Simulation summary

Task: estimate the DFT-PBE result for TaNb2C3 [Immm].
Answer: electronic density of states near the Fermi level (within about 0.2 eV) 0.340 states/eV per atom

Task: estimate the DFT-PBE result for SrPt2As2 [P4/nmm] (-1.5% uniaxial strain along [100]) (remark: doubtful: the k-mesh, or the interpolation on it, may be too coarse).
Answer: electronic density of states near the Fermi level (within about 0.2 eV) 0.616 states/eV per atom

Q: What does DFT (LDA) give for Hf5Nb3 [Pm] (at 5 GPa)?
A: The electronic density of states near the Fermi level (within about 0.2 eV) is 1.113 states/eV per atom.

Task: estimate the RPBE result for LiO₃Os [#167] (+1.5% biaxial strain in the (0001) plane).
Answer: electronic density of states near the Fermi level (within about 0.2 eV) 0.526 states/eV per atom

Q: What does DFT-r2SCAN give for MoTi [#65]?
A: The electronic density of states near the Fermi level (within about 0.2 eV) is 1.111 states/eV per atom, the average electron speed at the Fermi level is 4.667 10⁵ m/s, the isotropic shear modulus μ (Hill approximation) is 37.86 GPa and the Hill-averaged Young's modulus is 106.3 GPa.

Q: What does DFT-PBE give for Eu2HgAl [Fm-3m] (remark: doubtful)?
A: The electronic density of states near the Fermi level (within about 0.2 eV) is 1.613 states/eV per atom and the spin polarization near EF is 57.02 %.

Task: estimate the DFT-PBE result for Au₃Cu₃Sn₂ [#187].
Answer: electronic density of states near the Fermi level (within about 0.2 eV) 0.282 states/eV per atom

Task: estimate the PBE+D3(BJ) result for LaTe₆Y [#38] (+1% biaxial strain in the (001) plane) (remark: doubtful).
Answer: electronic density of states near the Fermi level (within about 0.2 eV) 0.280 states/eV per atom

Task: estimate the SCAN result for ordered Sn₀.₁Ge₀.₉ [#44].
Answer: electronic density of states near the Fermi level (within about 0.2 eV) 0.019 states/eV per atom

Task: estimate the rSCAN result for CoSi [#194].
Answer: electronic density of states near the Fermi level (within about 0.2 eV) 0.468 states/eV per atom and average electron speed at the Fermi level 5.771 10⁵ m/s

Q: What does DFT (LDA) give for YSi2 [P6/mmm]?
A: The electronic density of states near the Fermi level (within about 0.2 eV) is 0.579 states/eV per atom and the average electron speed at the Fermi level is 6.971 10⁵ m/s.

Task: estimate the DFT-PBEsol result for PbSiSn₂ [#25] (remark: doubtful).
Answer: electronic density of states near the Fermi level (within about 0.2 eV) 0.101 states/eV per atom